Computed values

tetragonal ordered Hf0.75Ti0.25O2 (space group P-4m2, #115) by PBE -> computed VBM–CBM gap 2.30 eV
trigonal ScGe2SbTe5 (space group P3m1, #156), (0001) biaxial strain, ε = -3% by rev-vdW-DF2 -> E_strain 14.41 meV/atom, avg. in-plane stress (+ = tension) -2.714 GPa
monoclinic Ni3Al4 (space group C2/m, #12), uniaxial strain ∥ [010]: -0.5% by PBEsol -> computed VBM–CBM gap 0.00 eV
cubic ordered Mg0.75Cd0.25O (space group Pm-3m, #221) by AM05 -> computed VBM–CBM gap 1.13 eV